First-principles data

compound, case, method, remark, result
substitutional Be on Ge or Si sites at the Ge/Si(001) interface, 2D concentration of 1.69×10¹⁴ atoms per cm², r2SCAN, -, energy at the substitutional site in the second Ge atomic layer relative to the main interface site 0.00 eV; total energy with the impurity replacing Ge in the interior of Ge minus that with it at the main interface site -0.24 eV
C in place of Si at the interface of Ti5Si3(10-11) on Si(001), 1.69×10¹⁴ per cm², HSE06, another sort of site lies lower; the contact is strongly strained; a lone dopant may differ; an idealized interface; the same calculation in r2SCAN failed its lab check, "total energy with the impurity replacing Si in the interior of Si minus that with it at the main interface site 1.14 eV; energy at the substitutional site in the third Si atomic layer relative to the main interface site 0.42 eV; energy of the impurity replacing Si in the third atomic layer of Ti5Si3 with respect to the main interface site 0.00 eV; interfacial interstitial energy relative to the main interface site -0.69 eV; site energy when replacing silicon in the interior of Ti5Si3, with the main interface site taken as zero 1.41 eV"
La substituting for Ti at the TiSi(111)/Si(001) interface, 2D concentration of 1.12×10¹⁴ atoms per cm², HSE06, an idealized interface; the same calculation in r2SCAN failed its lab check, "energy difference ΔE (Ti site in the 2nd TiSi atomic plane minus main interfacial site) 0.00 eV; site energy when replacing titanium in the interior of TiSi, with the main interface site taken as zero 2.97 eV"
Si(001)/NiSi(212) heterointerface with Se atoms occupying Si sites, 2D concentration of 1.69×10¹⁴ atoms per cm², r2SCAN, the contact is strongly strained; an idealized interface; this method failed its lab check, "total energy with the impurity replacing Si in the interior of Si minus that with it at the main interface site 1.42 eV; ΔE (substituting for Si in Si atomic layer 7, with respect to the main interfacial site) 1.33 eV; energy at the substitutional site in the third Si atomic layer relative to the main interface site 0.32 eV; energy at the substitutional site in the second Si atomic layer relative to the main interface site 0.15 eV; substitutional impurity energy in the first atomic plane of silicon, referenced to the principal interfacial site 0.00 eV; site energy when replacing silicon in the interior of NiSi, with the main interface site taken as zero 1.32 eV"
Si0.75Ge0.25 on (001) Si with Tl substitution for either Ge or Si at the interface, 2D concentration of 1.69×10¹⁴ atoms per cm², HSE06, the alloy is an ordered stand-in, "total energy with the impurity replacing Si in the interior of Si minus that with it at the main interface site 0.18 eV; relative energy when substituting for Si in the first Si0.75Ge0.25 atomic layer (main interface site = 0) 0.05 eV; energy difference ΔE (Si site in the 2nd Si0.75Ge0.25 atomic plane minus main interfacial site) 0.00 eV; site energy when replacing silicon in the interior of Si0.75Ge0.25, with the main interface site taken as zero -0.04 eV"
H as an interstitial at the interface of NiSi(001) on Si(001), 1.12×10¹⁴ per cm², HSE06, the contact is strongly strained; an idealized interface; the same calculation in r2SCAN failed its lab check, energy of an interstitial in bulk Si relative to the main interface site 1.86 eV; interfacial interstitial energy relative to the main interface site 0.00 eV; E_rel of an interstitial in the NiSi interior vs. the main interface site 1.06 eV
"Zr in place of Ni at the interface of NiSi2(111) on Si(111), type A", 1.95×10¹⁴ per cm², HSE06, another sort of site lies lower; an idealized interface; the same calculation in r2SCAN failed its lab check, "interfacial interstitial energy relative to the main interface site -0.91 eV; energy difference ΔE (Ni site in the 2nd NiSi2 atomic plane minus main interfacial site) 0.00 eV; site energy when replacing nickel in the interior of NiSi2, with the main interface site taken as zero 0.66 eV"
Si(001)/Sc3Si5(11-20) heterointerface with In atoms occupying Si sites, 2D concentration of 1.12×10¹⁴ atoms per cm², r2SCAN, an idealized interface; this method failed its lab check, "site energy when replacing silicon in the interior of Sc3Si5, with the main interface site taken as zero -0.13 eV"
Sn in place of Ge or Si at the interface of Ge on Si(110), 1.59×10¹⁴ per cm², r2SCAN, -, "total energy with the impurity replacing Si in the interior of Si minus that with it at the main interface site 0.00 eV; ΔE vs. main interface site (Si site, atomic layer 5 of Si) 0.00 eV; energy at the substitutional site in the third Si atomic layer relative to the main interface site 0.00 eV; energy at the substitutional site in the second Si atomic layer relative to the main interface site 0.02 eV; substitutional impurity energy in the first atomic plane of silicon, referenced to the principal interfacial site 0.02 eV; substitutional impurity energy in the first atomic plane of germanium, referenced to the principal interfacial site 0.01 eV"
Cl interstitial at the interface between GeO2 and the Ge(001) substrate, 2D concentration of 1.55×10¹⁴ atoms per cm², r2SCAN, another sort of site lies lower; a nearly equal site gives another shift; energies inside the oxide are probably several eV too high; an idealized interface; this method failed its lab check, "energy of an interstitial in bulk Ge relative to the main interface site 2.01 eV; relative defect energy of X_O in the interface, referred to the main interface site -0.17 eV; interfacial interstitial energy relative to the main interface site 0.00 eV; E_rel of an interstitial in the GeO2 interior vs. the main interface site 1.08 eV; site energy when replacing oxygen in the interior of GeO2, with the main interface site taken as zero 0.13 eV"
Si0.5Ge0.5 on (001) Si with Te substitution for either Ge or Si at the interface, 2D concentration of 1.69×10¹⁴ atoms per cm², HSE06, the alloy is an ordered stand-in, "total energy with the impurity replacing Si in the interior of Si minus that with it at the main interface site 0.04 eV; energy at the substitutional site in the third Si atomic layer relative to the main interface site 0.00 eV; energy at the substitutional site in the second Si atomic layer relative to the main interface site 0.01 eV; site energy when replacing silicon in the interior of Si0.5Ge0.5, with the main interface site taken as zero 0.07 eV"
interfacial S occupying an Ge-or-Si site in the C49-TiSi2(010)/Si0.5Ge0.5(001) contact, 2D concentration of 1.62×10¹⁴ atoms per cm², r2SCAN, a nearly equal site gives another shift; a lone dopant may differ; an idealized interface; this method failed its lab check, "E_rel of an interstitial in the Si0.5Ge0.5 interior vs. the main interface site 3.36 eV; site energy when replacing germanium in the interior of Si0.5Ge0.5, with the main interface site taken as zero 3.15 eV; ΔE (replacing Ge in Si0.5Ge0.5 atomic layer 6, with respect to the main interface site) 3.08 eV; energy of the impurity replacing Si in the third atomic layer of Si0.5Ge0.5 with respect to the main interface site 2.05 eV; relative energy when substituting for Si in the first Si0.5Ge0.5 atomic layer (main interface site = 0) 1.34 eV; relative energy of the impurity substituting for Si in the first C49-TiSi2 atomic layer, referenced to the main interface site 0.00 eV"
Bi in place of Si at the interface of NiSi(212) on Si(001), 1.69×10¹⁴ per cm², r2SCAN, the contact is strongly strained; a lone dopant may differ; an idealized interface; this method failed its lab check, "total energy with the impurity replacing Si in the interior of Si minus that with it at the main interface site 1.04 eV; ΔE (substituting for Si in Si atomic layer 7, with respect to the main interfacial site) 0.92 eV; energy at the substitutional site in the third Si atomic layer relative to the main interface site 0.30 eV; energy at the substitutional site in the second Si atomic layer relative to the main interface site 0.09 eV; substitutional impurity energy in the first atomic plane of silicon, referenced to the principal interfacial site 0.00 eV; site energy when replacing silicon in the interior of NiSi, with the main interface site taken as zero 1.83 eV"
As in place of Si at the interface of NiSi(212) on Si(001), 1.69×10¹⁴ per cm², r2SCAN, a nearly equal site gives another shift; the contact is strongly strained; an idealized interface; this method failed its lab check, "total energy with the impurity replacing Si in the interior of Si minus that with it at the main interface site 0.70 eV; ΔE (substituting for Si in Si atomic layer 7, with respect to the main interfacial site) 0.58 eV; energy at the substitutional site in the third Si atomic layer relative to the main interface site 0.11 eV; energy at the substitutional site in the second Si atomic layer relative to the main interface site 0.00 eV; substitutional impurity energy in the first atomic plane of silicon, referenced to the principal interfacial site 0.06 eV; site energy when replacing silicon in the interior of NiSi, with the main interface site taken as zero 0.88 eV"
C54-TiSi2(311) contact on Si(111) with Sn_Si at the interface, 2D concentration of 1.3×10¹⁴ atoms per cm², HSE06, the contact is strongly strained; an idealized interface; the same calculation in r2SCAN failed its lab check, "total energy with the impurity replacing Si in the interior of Si minus that with it at the main interface site 0.48 eV; energy at the substitutional site in the third Si atomic layer relative to the main interface site 0.28 eV; energy at the substitutional site in the second Si atomic layer relative to the main interface site 0.02 eV; substitutional impurity energy in the first atomic plane of silicon, referenced to the principal interfacial site 0.00 eV; E(X_Si, bulk C54-TiSi2) − E(main interface site) 0.82 eV"
Zn in place of Ga or In at the interface of In0.25Ga0.75As on GaAs(001), 1.56×10¹⁴ per cm², HSE06, -, "site energy when replacing gallium in the interior of GaAs, with the main interface site taken as zero 0.13 eV; relative energy when substituting for Ga in the first GaAs atomic layer (main interface site = 0) 0.07 eV; energy difference ΔE (Ga site in the 2nd In0.25Ga0.75As atomic plane minus main interfacial site) 0.00 eV; site energy when replacing gallium in the interior of In0.25Ga0.75As, with the main interface site taken as zero -0.03 eV"
C49-TiSi2(010) contact to Si(001) with interstitial hydrogen at the interface, 2D concentration of 1.69×10¹⁴ atoms per cm², r2SCAN, another sort of site lies lower; the contact is strongly strained; an idealized interface; this method failed its lab check, "energy of an interstitial in bulk Si relative to the main interface site 1.54 eV; interfacial interstitial energy relative to the main interface site 0.00 eV; relative energy of the impurity substituting for Si in the first C49-TiSi2 atomic layer, referenced to the main interface site 0.00 eV; site energy of the impurity at a bulk Si lattice site in C49-TiSi2 with respect to the main interface site 0.77 eV; interstitial impurity energy in bulk C49-TiSi2 relative to the main interface site 0.93 eV"
F as an interstitial at the interface of Er3Si5(0001) on Si(111), 1.3×10¹⁴ per cm², r2SCAN, an idealized interface; this method failed its lab check, energy of an interstitial in bulk Si relative to the main interface site 3.59 eV; interfacial interstitial energy relative to the main interface site 0.00 eV; E_rel of an interstitial in the Er3Si5 interior vs. the main interface site 1.04 eV
Si(001)/ZrSi2(010) heterointerface with Ga atoms occupying Si sites, 2D concentration of 1.69×10¹⁴ atoms per cm², r2SCAN, the contact is strongly strained; a lone dopant may differ; an idealized interface; this method failed its lab check, "total energy with the impurity replacing Si in the interior of Si minus that with it at the main interface site 0.84 eV; ΔE (substituting for Si in Si atomic layer 7, with respect to the main interfacial site) 0.73 eV; energy at the substitutional site in the third Si atomic layer relative to the main interface site 0.32 eV; energy at the substitutional site in the second Si atomic layer relative to the main interface site 0.11 eV; substitutional impurity energy in the first atomic plane of silicon, referenced to the principal interfacial site 0.15 eV; energy difference ΔE (Si site in the 2nd ZrSi2 atomic plane minus main interfacial site) 0.00 eV"
hydrogen in an interstitial site at the sevenfold interface of a CoSi2(001) film on Si(001), 2D concentration of 1.69×10¹⁴ atoms per cm², HSE06, the contact is strongly strained; an idealized interface; the same calculation in r2SCAN failed its lab check, energy of an interstitial in bulk Si relative to the main interface site 2.14 eV; interfacial interstitial energy relative to the main interface site 0.00 eV; E_rel of an interstitial in the CoSi2 interior vs. the main interface site 0.96 eV
substitutional C on the Si site at the C49-TiSi2(010)/Si(001) interface, 2D concentration of 1.69×10¹⁴ atoms per cm², r2SCAN, another sort of site lies lower; the contact is strongly strained; a lone dopant may differ; an idealized interface; this method failed its lab check, "total energy with the impurity replacing Si in the interior of Si minus that with it at the main interface site 0.77 eV; energy change on moving the solute from the main interface site to a substitutional site in the 6th Si atomic layer 0.76 eV; energy at the substitutional site in the third Si atomic layer relative to the main interface site 0.45 eV; energy at the substitutional site in the second Si atomic layer relative to the main interface site 0.26 eV; substitutional impurity energy in the first atomic plane of silicon, referenced to the principal interfacial site 0.40 eV; interfacial interstitial energy relative to the main interface site -0.57 eV"
Al0.25Ga0.75N on (0001) GaN with Bi substitution for N at the interface, 2D concentration of 2.85×10¹⁴ atoms per cm², r2SCAN, -, "site energy when replacing nitrogen in the interior of GaN, with the main interface site taken as zero 0.02 eV; ΔE (replacing N in GaN atomic layer 6, with respect to the main interface site) 0.02 eV; ΔE vs. main interface site (N site, GaN atomic layer 4) 0.00 eV; energy difference ΔE (N site in the 2nd GaN atomic plane minus main interfacial site) 0.02 eV; relative energy when substituting for N in the first Al0.25Ga0.75N atomic layer (main interface site = 0) 0.17 eV; site energy when replacing nitrogen in the interior of Al0.25Ga0.75N, with the main interface site taken as zero 0.45 eV"
N in place of Ge or Si at the interface of SiO2 on Si0.5Ge0.5(001), 1.62×10¹⁴ per cm², HSE06, another sort of site lies lower; energies inside the oxide are probably several eV too high; a lone dopant may differ; an idealized interface; this method failed its lab check, "site energy when replacing germanium in the interior of Si0.5Ge0.5, with the main interface site taken as zero 1.50 eV; energy difference ΔE (Ge site in the 2nd Si0.5Ge0.5 atomic plane minus main interfacial site) 0.00 eV; relative defect energy of X_O in the interface, referred to the main interface site -0.96 eV; site energy when replacing silicon in the interior of SiO2, with the main interface site taken as zero 12.21 eV"
Co_Ti substitutional defect at the Si(001)/C49-TiSi2(010) interface, 2D concentration of 1.69×10¹⁴ atoms per cm², HSE06, another sort of site lies lower; the contact is strongly strained; a lone dopant may differ; an idealized interface; the same calculation in r2SCAN failed its lab check, "interfacial interstitial energy relative to the main interface site 0.05 eV; substitutional impurity energy on the Ti site in the second atomic layer of C49-TiSi2, relative to the main interface site 0.00 eV; site energy of the impurity at a bulk Ti lattice site in C49-TiSi2 with respect to the main interface site 1.68 eV"
Al- or Ga-site In at the Al0.25Ga0.75As-on-GaAs(001) interface, 2D concentration of 1.56×10¹⁴ atoms per cm², r2SCAN, -, "site energy when replacing gallium in the interior of Al0.25Ga0.75As, with the main interface site taken as zero 0.00 eV; site energy when replacing aluminum in the interior of Al0.25Ga0.75As, with the main interface site taken as zero 0.04 eV"
Si(111)/TiSi(001) heterointerface with S atoms occupying Si sites, 2D concentration of 1.95×10¹⁴ atoms per cm², r2SCAN, the contact is strongly strained; a lone dopant may differ; an idealized interface; this method failed its lab check, "site energy when replacing silicon in the interior of TiSi, with the main interface site taken as zero 1.21 eV"
"Te substituting for As at the Al(001)/GaAs(001) interface, As-terminated", 2D concentration of 1.56×10¹⁴ atoms per cm², r2SCAN, an idealized interface; this method failed its lab check on Si and Ge, "site energy when replacing arsenic in the interior of GaAs, with the main interface site taken as zero 1.00 eV; dopant energy when replacing arsenic in the seventh atomic layer on the GaAs side, referenced to the principal interface site 0.77 eV; energy of the impurity replacing As in the third atomic layer of GaAs with respect to the main interface site 0.29 eV; relative energy when substituting for As in the first GaAs atomic layer (main interface site = 0) 0.00 eV"
N in place of Si at the interface of NiSi(101) on Si(111), 1.95×10¹⁴ per cm², r2SCAN, another sort of site lies lower; an idealized interface; this method failed its lab check, "energy difference ΔE (Ni site in the 2nd NiSi atomic plane minus main interfacial site) 0.02 eV; site energy when replacing silicon in the interior of NiSi, with the main interface site taken as zero 3.96 eV; site energy when replacing nickel in the interior of NiSi, with the main interface site taken as zero 1.62 eV"
Al- or Ga-site Mg at the Al0.25Ga0.75As-on-GaAs(001) interface, 2D concentration of 1.56×10¹⁴ atoms per cm², r2SCAN, -, "site energy when replacing gallium in the interior of Al0.25Ga0.75As, with the main interface site taken as zero 0.02 eV; site energy when replacing aluminum in the interior of Al0.25Ga0.75As, with the main interface site taken as zero 0.06 eV"
Si(110)/TiSi(010) heterointerface with B atoms occupying Si sites, 2D concentration of 1.59×10¹⁴ atoms per cm², HSE06, the contact is strongly strained; an idealized interface; the same calculation in r2SCAN failed its lab check, "total energy with the impurity replacing Si in the interior of Si minus that with it at the main interface site 1.48 eV; energy at the substitutional site in the third Si atomic layer relative to the main interface site 0.83 eV; relative energy when substituting for Si in the first TiSi atomic layer (main interface site = 0) 0.00 eV; site energy when replacing silicon in the interior of TiSi, with the main interface site taken as zero 0.57 eV"
B in place of Ge or Si at the interface of Ti5Si3(0001) on Si0.5Ge0.5(111), 1.88×10¹⁴ per cm², r2SCAN, another sort of site lies lower; the contact is strongly strained; an idealized interface; this method failed its lab check, "site energy when replacing germanium in the interior of Si0.5Ge0.5, with the main interface site taken as zero 1.43 eV; site energy when replacing silicon in the interior of Si0.5Ge0.5, with the main interface site taken as zero 1.33 eV; ΔE (replacing Si in Si0.5Ge0.5 atomic layer 6, with respect to the main interface site) 1.15 eV; energy of the impurity replacing Si in the third atomic layer of Si0.5Ge0.5 with respect to the main interface site 0.80 eV; energy difference ΔE (Si site in the 2nd Si0.5Ge0.5 atomic plane minus main interfacial site) 0.31 eV; relative energy when substituting for Ge in the first Si0.5Ge0.5 atomic layer (main interface site = 0) 0.57 eV"
"S_Si substitutional impurity at the CoSi2(111)∥Si(111) interface, type-A orientation", 2D concentration of 1.95×10¹⁴ atoms per cm², r2SCAN, a nearly equal site gives another shift; the contact is strongly strained; a lone dopant may differ; an idealized interface; this method failed its lab check, "site energy when replacing cobalt in the interior of CoSi2, with the main interface site taken as zero 0.24 eV; site energy when replacing silicon in the interior of CoSi2, with the main interface site taken as zero 0.26 eV"